Simulation summary

Crystal; System; Method; Remark; Enthalpy at 298 K relative to the separated reactants [kJ/mol]
Ti(CH3O)3Br···CH3OH precursor complex on the gas-phase protolysis pathway to Ti(CH3O)4 + HBr; singlet; r²SCAN-D4//ωB97X-D3(BJ); not checked against measurements; -44.9